Relaxed structures from a DFT study of an ordered monolayer of the phosphonic acid C11H26NO3P (R-PO(OH)2 → RPO3H* + ½ H2, R = 11-aminoundecyl) on bare Pt(111)

They can include metastable forms, forms that only their symmetry keeps from distorting, and reference structures, such as a clean host or a free molecule. Many lattices were held, and may come from another functional. Learned potentials proposed many of the starting structures, and made any amorphous part.

A slab (11 C, 25 H, 1 N, 3 O, 1 P and 12 Pt atoms), relaxed in rev-vdW-DF2 with the first 6 atoms held:
53
Lattice="-4.1634 2.4037 0 0 -4.8075 0 0 0 42" pbc="T T F"
Pt 0 -3.205 1
Pt -1.388 -0.801 1
Pt -2.776 1.603 1
Pt -2.776 -1.603 3.266
Pt 0 -1.603 3.266
Pt -1.388 0.801 3.266
Pt -0.016 -4.471 5.557
Pt -1.371 -2.064 5.555
Pt -2.779 0.338 5.61
Pt -2.769 -2.222 7.862
Pt -4.143 0.178 7.937
Pt -1.383 0.18 7.919
O -0.109 -2.288 10.141
O -1.216 0.167 10.051
H -3.324 1.504 10.537
P -1.14 -3.265 10.719
O -2.605 -2.609 10.689
C -0.745 -3.528 12.459
H -3.893 -1.552 12.472
H -1.882 -0.556 12.556
H -0.695 -2.541 12.953
C -1.737 0.353 13.168
H -2.727 0.844 13.223
H -0.28 -0.522 14.503
C -1.269 -0.029 14.572
H -2.413 -1.859 14.707
H -1.105 -3.92 15.171
C -2.236 -0.948 15.312
H -3.221 -0.45 15.399
H -0.757 -1.844 16.612
C -1.744 -1.35 16.701
H -2.878 1.623 16.844
H -1.567 -0.439 17.306
C -2.702 -2.273 17.447
H -3.689 -1.778 17.537
H -1.22 -3.165 18.749
C -2.207 -2.671 18.837
H -3.33 0.296 18.983
H -2.032 -1.759 19.44
C -3.166 1.213 19.582
H -4.157 1.702 19.659
H -1.677 0.372 20.912
C -2.683 0.83 20.981
H -3.735 -1.062 21.116
H -2.568 -3.063 21.59
C -3.626 -0.129 21.699
H -0.47 -2.078 21.754
H -2.138 -0.884 23.076
C -3.165 -0.475 23.109
H -0.853 -3.57 23.692
N -4.046 -1.494 23.705
H -3.121 0.468 23.698
H -3.805 -1.65 24.687

A slab (11 C, 25 H, 1 N, 3 O, 1 P and 12 Pt atoms), relaxed in rev-vdW-DF2 with the first 6 atoms held:
53
Lattice="-4.1634 2.4037 0 0 -4.8075 0 0 0 42" pbc="T T F"
Pt 0 -3.205 1
Pt -1.388 -0.801 1
Pt -2.776 1.603 1
Pt -2.776 -1.603 3.266
Pt 0 -1.603 3.266
Pt -1.388 0.801 3.266
Pt -2.813 -0.014 5.544
Pt -0.048 0.006 5.532
Pt -1.411 -2.397 5.568
Pt -2.914 1.599 7.79
Pt -0.131 -3.203 7.879
Pt -1.521 -0.805 7.875
O -0.025 -3.38 10.021
O -1.505 -0.71 10.05
H -2.241 -2.243 10.462
O -2.475 -3.203 10.671
P -1.18 0.66 10.668
C -0.788 0.361 12.406
H -3.997 2.212 12.405
H -2.082 -1.357 12.614
H -0.608 -3.462 12.877
C -1.862 -0.424 13.162
H -2.807 0.153 13.178
H -0.46 -1.297 14.554
C -1.434 -0.771 14.589
H -2.631 -2.56 14.733
H -1.255 0.158 15.164
C -2.444 -1.645 15.327
H -3.416 -1.117 15.382
H -1.019 -2.557 16.673
C -1.996 -2.039 16.734
H -3.179 0.964 16.853
H -1.816 -1.127 17.335
C -2.993 -2.937 17.461
H -3.968 -2.416 17.531
H -1.562 -3.87 18.788
C -2.536 1.459 18.86
H -3.726 -0.342 18.975
H -2.349 -2.443 19.467
C -3.534 0.562 19.586
H -0.343 -1.316 19.659
H -2.116 -0.399 20.906
C -3.078 0.144 20.984
H -0.139 -4.037 21.103
H -2.867 1.043 21.593
C -4.098 -0.728 21.708
H -0.898 -2.593 21.785
H -2.715 -1.726 23.04
C -3.664 -1.148 23.109
H -0.781 -0.354 23.27
H -3.44 -0.25 23.711
N -0.581 -4.293 23.776
H -0.296 -4.571 24.718

A slab (11 C, 25 H, 1 N, 3 O, 1 P and 12 Pt atoms), relaxed in rev-vdW-DF2 with the first 6 atoms held:
53
Lattice="-4.1634 2.4037 0 0 -4.8075 0 0 0 42" pbc="T T F"
Pt 0 -3.205 1
Pt -1.388 -0.801 1
Pt -2.776 1.603 1
Pt -2.776 -1.603 3.266
Pt 0 -1.603 3.266
Pt -1.388 0.801 3.266
Pt -1.11 -2.546 5.549
Pt -2.513 -0.173 5.56
Pt -3.893 2.245 5.61
Pt -1.974 -3.653 7.856
Pt -3.355 -1.256 7.927
Pt -0.566 -1.243 7.93
O -0.642 -1.366 10.115
O -3.321 -1.099 10.077
H -1.379 0.157 10.507
O -1.622 -3.684 10.677
P -0.321 -2.742 10.716
C -4.11 -0.074 12.462
H -3.147 0.464 12.478
H -1.215 -0.743 12.677
H -3.948 -1.066 12.922
H -1.965 -2.243 13.232
C -1.011 -1.682 13.22
C -0.577 -1.351 14.649
H -3.757 1.562 14.616
H -1.745 0.457 14.809
H -0.412 -2.286 15.218
C -1.568 -0.465 15.396
H -2.549 -0.976 15.456
H -0.115 -4.396 16.736
C -1.102 -0.088 16.802
H -2.248 -3.068 16.947
H -0.934 -1.007 17.394
C -2.075 0.823 17.545
H -3.06 0.323 17.62
C -1.596 -3.596 18.943
H -0.613 -3.091 18.866
H -2.757 -1.778 19.092
H -1.417 0.296 19.538
C -2.57 -2.69 19.69
H -3.549 1.606 19.771
H -1.127 -1.754 21
C -2.09 -2.295 21.086
H -3.313 -0.519 21.256
H -1.87 -3.204 21.676
C -3.093 -1.432 21.844
H -4.054 -1.973 21.938
C -2.624 -1.033 23.239
H -1.684 -0.443 23.154
H -3.91 0.563 23.472
H -2.373 -1.939 23.817
N -3.691 -0.316 23.952
H -3.383 -0.058 24.893

A slab (22 C, 50 H, 2 N, 6 O, 2 P and 28 Pt atoms), relaxed in rev-vdW-DF2 with the first 14 atoms held:
110
Lattice="-9.7146 -2.4037 0 0 -4.8075 0 0 0 42" pbc="T T F"
Pt -6.939 -5.609 1
Pt -4.163 -5.609 1
Pt -8.327 -3.205 1
Pt -5.551 -3.205 1
Pt -2.776 -3.205 1
Pt 0 -3.205 1
Pt -1.388 -0.801 1
Pt -8.327 -6.41 3.266
Pt -6.939 -4.006 3.266
Pt -4.163 -4.006 3.266
Pt -1.388 -4.006 3.266
Pt -5.551 -1.603 3.266
Pt -2.776 -1.603 3.266
Pt 0 -1.603 3.266
Pt -8.296 -4.802 5.529
Pt -9.698 -2.412 5.506
Pt -1.388 -2.405 5.51
Pt -5.537 -4.829 5.574
Pt -2.789 -4.788 5.57
Pt -6.937 -2.395 5.58
Pt -4.146 -2.401 5.553
Pt -9.692 -5.607 7.766
Pt -8.312 -3.191 7.845
Pt -5.506 -3.198 7.812
Pt -1.341 -0.792 7.785
Pt -6.9 -5.597 7.907
Pt -4.124 -5.6 7.901
Pt -2.706 -3.2 7.896
O -8.621 -3.421 9.918
O -4.182 -5.839 10
O -7.023 -5.491 10.102
O -2.49 -3.019 10.114
H -2.059 -4.533 10.646
P -7.555 -4.182 10.72
H -6.527 -2.239 10.704
P -3.018 -1.708 10.743
O -1.821 -0.672 10.918
O -6.346 -3.179 11.024
H -9.158 -5.287 12.017
H -4.406 -2.859 12.242
C -8.327 -4.611 12.29
H -9.424 -2.758 12.34
H -4.812 -5.1 12.411
C -3.622 -2.099 12.393
H -7.612 -5.198 12.895
C -8.853 -3.387 13.045
H -2.801 -2.569 12.965
C -4.191 -5.68 13.118
H -3.366 -5.014 13.431
H -8.002 -2.781 13.409
H -0.884 -1.972 13.832
H -5.88 -1.893 13.989
H -1.125 -4.299 14.197
C -0.047 -1.358 14.214
H -6.13 -4.192 14.344
C -5.043 -1.252 14.329
C -0.608 -4.944 14.935
H -9.216 -4.403 14.933
H -4.455 -1.875 15.031
C -5.597 -4.842 15.065
H -9.487 -6.738 15.334
H -4.757 -4.232 15.449
H -2.415 -1.068 15.672
H -7.38 -5.799 15.824
H -2.617 -3.393 16.047
C -1.569 -0.476 16.071
C -6.538 -5.195 16.215
H -7.602 -3.313 16.213
C -2.109 -4.047 16.784
H -1.061 -1.131 16.803
H -6.012 -5.848 16.938
C -7.087 -3.97 16.941
H -1.26 -3.45 17.173
H -6.244 -3.373 17.339
H -3.913 -4.965 17.551
H -8.88 -4.924 17.683
C -3.067 -4.36 17.93
H -4.145 -2.49 17.87
C -8.045 -4.313 18.079
H -9.149 -2.452 18.06
C -3.607 -3.109 18.616
H -2.553 -4.997 18.674
H -7.529 -4.955 18.819
C -8.606 -3.084 18.789
H -2.76 -2.488 18.966
H -7.772 -2.462 19.162
H -5.334 -4.092 19.474
H -0.651 -1.658 19.586
H -5.729 -1.608 19.636
C -4.527 -3.408 19.797
H -0.98 -4.003 19.94
C -9.533 -3.43 19.953
C -5.145 -2.152 20.403
H -3.947 -3.936 20.575
C -0.384 -4.601 20.653
H -8.977 -4.055 20.68
H -4.339 -1.466 20.724
H -9.262 -6.359 20.982
H -6.834 -3.169 21.288
H -2.059 -0.836 21.544
C -6.052 -2.45 21.59
C -1.259 -4.944 21.852
N -6.721 -6.033 22.059
H -6.025 -5.326 22.312
N -1.894 -3.734 22.395
H -5.445 -2.949 22.379
H -1.183 -3.031 22.617
H -0.637 -0.68 22.6
H -7.272 -6.22 22.901
H -2.39 -3.939 23.266

A slab (22 C, 50 H, 2 N, 6 O, 2 P and 28 Pt atoms), relaxed in rev-vdW-DF2 with the first 14 atoms held:
110
Lattice="-9.7146 -2.4037 0 0 -4.8075 0 0 0 42" pbc="T T F"
Pt -6.939 -5.609 1
Pt -4.163 -5.609 1
Pt -8.327 -3.205 1
Pt -5.551 -3.205 1
Pt -2.776 -3.205 1
Pt 0 -3.205 1
Pt -1.388 -0.801 1
Pt -8.327 -6.41 3.266
Pt -6.939 -4.006 3.266
Pt -4.163 -4.006 3.266
Pt -1.388 -4.006 3.266
Pt -5.551 -1.603 3.266
Pt -2.776 -1.603 3.266
Pt 0 -1.603 3.266
Pt -2.762 -4.824 5.512
Pt -9.671 -2.409 5.525
Pt -1.36 -2.424 5.502
Pt -8.308 -4.813 5.585
Pt -5.519 -4.815 5.554
Pt -6.91 -2.439 5.571
Pt -4.165 -2.399 5.586
Pt -9.662 -5.628 7.841
Pt -6.853 -5.643 7.812
Pt -2.69 -3.237 7.79
Pt -1.326 -0.835 7.765
Pt -4.05 -5.654 7.903
Pt -8.244 -3.231 7.901
Pt -5.464 -3.246 7.924
O -0.285 -3.431 9.918
O -5.568 -3.536 10.048
O -3.805 -5.47 10.079
O -8.378 -3.083 10.07
P -8.913 -6.588 10.702
H -7.884 -4.642 10.676
H -3.459 -2.228 10.693
P -4.406 -4.223 10.781
O -7.714 -5.58 11.006
O -3.273 -3.141 11.081
H -0.703 -0.603 11.993
H -5.603 -5.713 12.116
C -9.643 -7.075 12.268
C -4.965 -4.851 12.376
H -1.218 -2.946 12.41
H -6.494 -3.342 12.663
H -4.071 -5.245 12.895
H -8.876 -2.807 12.853
C -0.548 -3.523 13.07
C -5.739 -3.876 13.27
H -9.472 -5.241 13.427
H -5.058 -3.105 13.676
H -2.072 -4.816 13.865
H -7.118 -5.376 13.971
C -1.347 -4.072 14.248
C -6.437 -4.622 14.412
H -2.772 -2.45 14.385
H -7.936 -3.102 14.781
H -0.672 -4.636 14.921
H -5.686 -5.197 14.991
C -2.103 -3.021 15.058
C -7.225 -3.721 15.363
H -1.393 -2.286 15.484
H -3.607 -4.413 15.735
H -8.663 -5.236 15.927
H -6.539 -3.003 15.854
C -2.918 -3.665 16.177
C -7.998 -4.504 16.426
H -4.409 -2.106 16.388
H -2.237 -4.243 16.832
H -9.533 -3.014 16.751
H -7.289 -5.107 17.027
C -3.723 -2.692 17.034
C -8.828 -3.619 17.355
H -3.044 -1.953 17.501
H -5.192 -4.159 17.642
H -8.167 -2.888 17.861
H -0.55 -2.742 17.896
C -4.528 -3.41 18.117
C -9.616 -4.405 18.403
H -6.055 -1.898 18.355
H -1.458 -0.526 18.683
H -3.834 -3.992 18.756
H -8.915 -4.996 19.025
C -5.361 -2.48 18.995
C -0.754 -1.112 19.308
H -4.702 -1.732 19.476
H -6.8 -3.984 19.582
H -0.112 -0.365 19.813
H -2.188 -2.639 19.855
C -6.16 -3.221 20.067
H -7.746 -6.56 20.251
C -1.545 -1.891 20.359
H -3.119 -5.222 20.597
H -5.47 -3.783 20.725
C -7.03 -2.285 20.906
H -0.848 -2.472 20.994
C -2.411 -0.981 21.232
H -6.392 -6.315 21.37
H -8.438 -3.801 21.545
H -1.765 -5.037 21.726
H -3.825 -2.517 21.797
C -7.813 -3.009 21.995
C -3.208 -1.742 22.284
N -8.711 -6.876 22.689
H -7.092 -3.519 22.672
N -4.118 -5.641 23.003
H -2.497 -2.277 22.953
H -8.165 -6.108 23.091
H -3.581 -4.902 23.467
H -9.19 -2.53 23.466
H -4.625 -1.335 23.737

A slab (22 C, 50 H, 2 N, 6 O, 2 P and 28 Pt atoms), relaxed in rev-vdW-DF2 with the first 14 atoms held:
110
Lattice="-9.7146 -2.4037 0 0 -4.8075 0 0 0 42" pbc="T T F"
Pt -6.939 -5.609 1
Pt -4.163 -5.609 1
Pt -8.327 -3.205 1
Pt -5.551 -3.205 1
Pt -2.776 -3.205 1
Pt 0 -3.205 1
Pt -1.388 -0.801 1
Pt -8.327 -6.41 3.266
Pt -6.939 -4.006 3.266
Pt -4.163 -4.006 3.266
Pt -1.388 -4.006 3.266
Pt -5.551 -1.603 3.266
Pt -2.776 -1.603 3.266
Pt 0 -1.603 3.266
Pt -8.321 -4.524 5.538
Pt -6.953 -2.118 5.54
Pt -9.709 -6.927 5.591
Pt -5.533 -4.521 5.583
Pt -2.777 -4.513 5.587
Pt -4.144 -2.112 5.556
Pt -1.412 -2.114 5.565
Pt -5.559 -2.41 7.836
Pt -6.937 -4.798 7.878
Pt -4.194 -4.809 7.922
Pt -1.357 -4.812 7.925
Pt -8.335 -2.409 7.916
Pt -2.758 -2.409 7.913
Pt -0.001 -2.419 7.866
O -4.136 -4.933 10.037
O -2.908 -2.423 10.022
O -7.968 -2.419 10.09
H -7.552 -5.798 10.344
O -7.187 -4.832 10.276
O -1.609 -5.065 10.454
P -3.018 -1.004 10.611
H -0.815 -0.872 10.767
P -8.052 -3.677 10.992
O -9.447 -4.16 11.3
H -6.164 -2.781 12.06
H -4.401 -1.611 12.376
C -3.382 -1.189 12.363
C -7.087 -3.243 12.456
H -1.819 -2.721 12.487
H -6.2 -5.178 12.813
H -3.454 -4.979 12.785
H -7.65 -2.457 12.991
C -2.402 -2.07 13.163
C -6.715 -4.395 13.396
H -0.778 -0.657 13.437
H -7.627 -4.854 13.819
H -2.991 -2.747 13.809
H -4.954 -3.35 14.049
C -1.455 -1.272 14.058
H -0.043 -2.881 14.348
C -5.796 -3.9 14.514
H -2.043 -0.569 14.68
H -4.699 -5.745 14.817
C -0.648 -2.191 14.97
H -6.334 -3.151 15.128
C -5.219 -4.983 15.427
H -8.713 -3.259 15.416
H -1.348 -2.838 15.537
H -6.035 -5.516 15.95
H -3.454 -3.838 15.913
C -9.465 -3.861 15.963
H -8.18 -5.556 16.355
C -4.245 -4.398 16.45
H -0.356 -0.729 16.537
H -3.031 -1.362 16.76
C -8.765 -4.812 16.931
H -4.773 -3.646 17.068
C -3.584 -5.426 17.368
H -7.087 -3.525 17.402
H -9.53 -5.4 17.476
H -1.863 -4.198 17.822
C -7.856 -4.115 17.94
H -4.362 -1.188 17.912
H -6.595 -5.833 18.315
C -2.634 -4.775 18.372
H -8.445 -3.378 18.519
H -1.356 -1.682 18.721
C -7.172 -5.088 18.899
H -3.192 -4.029 18.971
C -1.944 -0.953 19.314
H -7.943 -5.672 19.44
H -5.47 -3.841 19.37
H -0.304 -4.434 19.782
H -2.709 -1.549 19.849
C -6.253 -4.408 19.912
H -5.051 -1.36 20.305
C -1.03 -0.263 20.327
H -6.829 -3.664 20.492
H -9.347 -4.301 20.608
C -5.604 -5.396 20.878
H -1.629 -4.378 20.948
C -0.263 -1.233 21.224
H -3.896 -4.147 21.304
H -6.388 -5.926 21.448
H -8.406 -2.238 21.713
H -0.976 -1.895 21.757
C -4.66 -4.73 21.87
C -9.089 -2.928 22.241
H -3.496 -1.582 22.256
H -5.222 -4.001 22.478
N -4.079 -5.728 22.779
H -0.011 -4.694 22.896
N -8.263 -3.894 22.975
H -3.476 -5.282 23.474
H -8.849 -4.513 23.543
H -7.625 -3.416 23.616

A slab (22 C, 50 H, 2 N, 6 O, 2 P and 28 Pt atoms), relaxed in rev-vdW-DF2 with the first 14 atoms held:
110
Lattice="-9.7146 -2.4037 0 0 -4.8075 0 0 0 42" pbc="T T F"
Pt -6.939 -5.609 1
Pt -4.163 -5.609 1
Pt -8.327 -3.205 1
Pt -5.551 -3.205 1
Pt -2.776 -3.205 1
Pt 0 -3.205 1
Pt -1.388 -0.801 1
Pt -8.327 -6.41 3.266
Pt -6.939 -4.006 3.266
Pt -4.163 -4.006 3.266
Pt -1.388 -4.006 3.266
Pt -5.551 -1.603 3.266
Pt -2.776 -1.603 3.266
Pt 0 -1.603 3.266
Pt -9.703 -6.871 5.546
Pt -8.34 -4.469 5.537
Pt -5.531 -4.456 5.556
Pt -2.799 -4.452 5.567
Pt -6.937 -2.06 5.585
Pt -1.414 -2.055 5.609
Pt -4.16 -2.044 5.599
Pt -6.948 -4.68 7.853
Pt -4.159 -4.658 7.907
Pt -1.38 -4.684 7.867
Pt -8.343 -2.269 7.917
Pt -5.599 -2.263 7.9
Pt -0.004 -2.284 7.899
Pt -2.73 -2.261 7.979
O -4.219 -4.583 10.018
O -8.578 -2.349 10.135
O -5.478 -2.406 10.15
O -2.879 -2.368 10.158
O -9.26 -4.742 10.314
H -8.924 -3.76 10.38
P -4.119 -3.157 10.591
H -5.972 -1.6 10.638
P -8.396 -5.896 11.013
O -6.953 -5.481 11.235
H -0.505 -4.315 12.278
C -4.245 -3.357 12.375
H -5.078 -4.078 12.466
C -9.283 -6.204 12.563
H -5.079 -1.356 12.569
H -3.332 -3.875 12.717
H -0.446 -1.837 12.683
H -8.682 -6.906 13.166
C -4.561 -2.098 13.195
C -9.612 -4.929 13.349
H -3.627 -1.62 13.539
H -8.675 -4.417 13.644
H -6.348 -2.988 13.988
H -1.654 -3.363 14.282
H -6.476 -5.335 14.421
C -5.473 -2.431 14.377
C -0.752 -2.797 14.588
H -1.673 -0.847 14.568
C -5.974 -6.014 15.135
H -4.961 -3.124 15.073
H -0.206 -3.452 15.291
C -1.19 -1.52 15.302
H -5.117 -5.447 15.548
H -0.298 -0.975 15.669
H -7.785 -2.15 15.841
H -3.032 -2.327 16.09
C -6.941 -6.374 16.261
H -7.999 -4.491 16.296
H -3.09 -4.629 16.389
C -2.153 -1.768 16.463
C -7.489 -5.164 17.011
H -6.439 -2.247 16.977
C -2.629 -5.295 17.144
H -1.672 -2.425 17.21
H -6.646 -4.579 17.427
H -1.756 -4.74 17.54
H -9.29 -6.129 17.723
H -4.491 -1.305 17.883
C -8.45 -5.536 18.138
H -9.542 -3.668 18.178
H -4.614 -3.626 18.181
C -3.625 -5.544 18.276
H -7.938 -6.204 18.856
C -9.004 -4.327 18.886
C -4.124 -4.265 18.942
H -3.16 -1.39 19.037
H -8.164 -3.723 19.277
H -3.26 -3.684 19.316
H -1.051 -2.919 19.656
H -5.915 -5.174 19.755
H -6.222 -2.683 19.906
C -0.217 -2.3 20.04
C -5.089 -4.522 20.098
H -1.376 -0.467 20.07
C -5.673 -3.241 20.687
H -9.377 -5.347 20.751
C -0.782 -1.083 20.769
H -4.548 -5.074 20.89
H -4.848 -2.581 21.018
H -9.662 -2.847 21.116
H -7.404 -4.202 21.554
H -2.458 -2.148 21.631
C -6.612 -3.496 21.859
C -1.661 -1.455 21.957
N -7.26 -2.246 22.29
H -6.552 -6.349 22.519
N -2.299 -5.066 22.526
H -6.035 -3.993 22.671
H -1.04 -2.015 22.694
H -1.591 -4.367 22.765
H -7.811 -2.396 23.138
H -2.799 -5.291 23.389

A slab (11 C, 25 H, 1 N, 3 O, 1 P and 16 Pt atoms), relaxed in rev-vdW-DF2 with the first 8 atoms held:
57
Lattice="-5.5512 0 0 0 -4.8075 0 0 0 42" pbc="T T F"
Pt -2.776 -3.205 1
Pt 0 -3.205 1
Pt -4.163 -0.801 1
Pt -1.388 -0.801 1
Pt -4.163 -4.006 3.266
Pt -1.388 -4.006 3.266
Pt -2.776 -1.603 3.266
Pt 0 -1.603 3.266
Pt -4.031 -2.469 5.547
Pt -1.269 -2.507 5.54
Pt -5.427 -0.089 5.522
Pt -2.66 -0.077 5.621
Pt -5.187 -3.452 7.824
Pt -0.995 -1.047 7.84
Pt -2.375 -3.466 7.924
Pt -3.79 -1.049 7.921
O -2.24 -3.156 10.038
O -3.966 -1.186 10.105
H -4.397 -4.474 10.644
P -3.428 -2.49 10.748
O -4.63 -3.524 10.904
H -1.869 -0.237 11.79
H -0.817 -1.613 12.112
C -2.918 -2.045 12.416
C -1.719 -1.089 12.478
H -3.808 -1.59 12.889
H -2.714 -2.98 12.967
H -0.458 -3.567 13.398
H -4.953 -0.108 13.786
C -1.514 -0.585 13.91
C -0.346 -4.423 14.09
H -2.446 -0.09 14.249
H -1.382 -1.449 14.589
H -4.702 -2.096 15.082
C -0.217 -3.926 15.531
H -3.654 -3.465 15.458
H -1.161 -3.426 15.827
C -4.599 -2.968 15.755
H -0.118 -4.794 16.211
H -3.406 -0.656 16.735
H -2.362 -2.025 17.121
C -4.477 -2.48 17.199
C -3.304 -1.524 17.416
H -5.42 -1.986 17.502
H -4.372 -3.353 17.871
H -2.109 -4.002 18.358
H -1.067 -0.576 18.754
C -3.171 -1.025 18.855
C -2.003 -0.058 19.04
H -4.118 -0.535 19.16
H -3.036 -1.888 19.533
H -5.471 -3.728 20.164
C -1.857 -4.357 20.468
N -0.79 -3.345 20.544
H -2.801 -3.877 20.791
H -1.694 -0.421 21.136
H -0.596 -3.094 21.517

A slab (11 C, 25 H, 1 N, 3 O, 1 P and 16 Pt atoms), relaxed in rev-vdW-DF2 with the first 8 atoms held:
57
Lattice="2.7756 4.8075 0 -2.7756 4.8075 0 0 0 42" pbc="T T F"
Pt 0 1.603 1
Pt -1.388 4.006 1
Pt 1.388 4.006 1
Pt 0 6.41 1
Pt 0 3.205 3.266
Pt -1.388 5.609 3.266
Pt 1.388 5.609 3.266
Pt 0 8.012 3.266
Pt 0.011 4.807 5.541
Pt 1.386 7.198 5.544
Pt -0.002 9.609 5.538
Pt -1.369 7.216 5.577
Pt -0.007 1.579 7.818
Pt -1.39 3.984 7.802
Pt 1.388 3.974 7.898
Pt -0.011 6.391 7.912
O 1.461 4.127 10.005
O 0.068 6.329 10.043
H -1.405 3.849 10.429
P 0.452 5.018 10.757
O -0.851 4.179 11.182
H 1.934 6.233 12.074
C 1.195 5.452 12.335
H -0.288 8.523 12.342
H 0.423 5.935 12.959
C 1.89 4.293 13.065
H 1.134 3.601 13.482
H -2.091 5.6 13.747
H -1.252 3.267 14.01
C -2.745 4.814 14.175
C -1.863 3.736 14.804
H 2.203 5.312 14.96
H 0.28 7.738 15.227
H -0.333 5.111 15.473
H 0.613 2.793 15.729
C -0.946 4.289 15.897
C -0.019 3.243 16.519
H -1.561 4.753 16.692
H -0.626 2.413 16.93
H 1.479 4.644 17.211
H -0.329 7.137 17.464
C 0.874 3.811 17.623
C -0.967 7.584 18.252
H 0.241 4.26 18.412
H -1.571 6.746 18.656
H -2.257 4.183 18.946
H 1.492 6.675 19.177
C -0.08 8.154 19.359
C 0.859 7.115 19.973
H 2.065 3.791 20.153
H 0.277 6.276 20.398
H -0.473 3.761 20.654
H 0.528 1.527 20.89
C -1.018 2.881 21.065
N -0.133 1.842 21.606
H -1.644 3.261 21.891
H 0.426 2.206 22.381

A slab (11 C, 25 H, 1 N, 3 O, 1 P and 16 Pt atoms), relaxed in rev-vdW-DF2 with the first 8 atoms held:
57
Lattice="2.7756 4.8075 0 -2.7756 4.8075 0 0 0 42" pbc="T T F"
Pt 0 1.603 1
Pt -1.388 4.006 1
Pt 1.388 4.006 1
Pt 0 6.41 1
Pt 0 3.205 3.266
Pt -1.388 5.609 3.266
Pt 1.388 5.609 3.266
Pt 0 8.012 3.266
Pt -1.377 2.407 5.544
Pt 1.381 2.412 5.54
Pt 0.003 4.807 5.538
Pt 2.76 4.819 5.576
Pt -1.366 4.009 7.817
Pt 0.019 6.416 7.801
Pt 0.02 1.599 7.911
Pt 1.414 4.019 7.896
O 0.043 1.689 10.041
O 1.242 4.001 10.002
H 0.166 6.476 10.381
P 0.996 2.674 10.749
O -0.392 6.775 11.145
H -0.778 3.31 12.118
C 0.281 3.083 12.346
H 1.078 5.093 12.323
H 0.289 2.171 12.97
C 0.935 4.279 13.052
H 1.94 3.999 13.421
H -0.975 4.902 13.832
H 0.546 6.871 13.982
C 0.062 4.781 14.205
C 0.525 6.115 14.79
H 0.012 4.016 15.003
H 1.567 6.025 15.157
H -1.42 6.66 15.564
H 0.006 8.725 15.685
C -0.373 6.606 15.927
C 0.033 7.967 16.492
H -0.377 5.856 16.742
H -1.688 3.116 16.829
H 0.87 3.652 17.32
H -0.504 0.936 17.403
C 1.927 3.621 17.653
C 2.324 4.988 18.212
H -2.171 4.959 18.542
H -0.812 7.674 18.463
H -1.081 2.767 19.063
H 0.388 5.415 19.099
C 1.458 5.442 19.387
C -0.955 2.034 19.88
H 0.118 2.051 20.156
H 1.58 4.718 20.215
H -0.084 7.222 20.828
C 0.992 7.298 21.075
N -1.49 3.895 21.401
H -0.481 4.027 21.522
H 1.172 6.599 21.922
H -1.934 4.17 22.28
